Calculated properties

DFT-r2SCAN gives In₇Ni₂Lu in I4/mmm a photon-energy span of the hyperbolic band of 0.00 eV, a CIE 1976 a,b chroma of 3, a perceptual lightness L* of 82, an a* (redness/greenness) of 3, a b* component in CIE L*a*b* color space of -1 and a smallest principal plasma frequency ħω_p of 4.05 eV.

DFT-r2SCAN predicts that FeB-type PtY has a photon-energy span of the hyperbolic band of 0.00 eV, a CIE 1976 a,b chroma of 6, a perceptual lightness L* of 71, an a* (redness/greenness) of 1, a b* component in CIE L*a*b* color space of -6 and a smallest principal plasma frequency ħω_p of 3.13 eV.